Simulation summary

formula  symmetry  system  functional  remark  P_min (q = -1, E_F at VBM), lowest principal value of the elastic dipole tensor P_ij (P > 0 for expansion) [eV]  P_2 (principal elastic dipole components ordered P_1 ≤ P_2 ≤ P_3, positive = expansive), q = -1, E_F = E_VBM [eV]  maximum principal elastic dipole, charge -1, E_F − E_VBM = 0 (positive for expansion) [eV]
monoclinic HfO2  P21/c  Ba on Hf's site next to a vacancy of O, in its lowest form at each charge  HSE06 hybrid DFT  the supercell may bias an open shell's anisotropy; not checked against measurements  7.8  17.0  24.5